Computed values

[ωB97M(2) with measured sublimation enthalpies] the reaction Mo(C6H6)(CO)3(g) → Mo(s) + C6H6(g) + 3 CO(g) (remark: the same calculation in ωB97M-V missed its lab check): 298 K reaction enthalpy = 1.13 eV
[B2GP-PLYP-D3(BJ)//ωB97X-D3(BJ)] the gas-phase ion-pair formation e⁻ + GeF4(OMe2) → GeF3(OMe2)⁺ + F⁻ + e⁻ (remark: not checked against measurements): thermochemical threshold at 0 K = 8.80 eV
[r2SCAN+rVV10] clean Rh(111), O atom (bonded to 2 O, and to Rh of the surface) of intact adsorbed O3, adsorption density 1.01 nm⁻² (remark: at best metastable, as a reacted form is lower): interatomic distance between bonded O atoms = 1.45 Å, r(O_ads–Rh_surf) = 2.16 Å, height above the topmost non-hydrogen atom of the adsorbate-free surface = 2.0 Å
[PBEsol + Landauer transport] Σ9 (114)[1-10] symmetric tilt grain boundary in bcc V (remark: the same calculation in r2SCAN missed its lab check; its magnetic state is unsure): specific resistance, ↑ spin channel only = 1.19 fΩ m², spin-resolved specific resistance (spin down) = 1.19 fΩ m²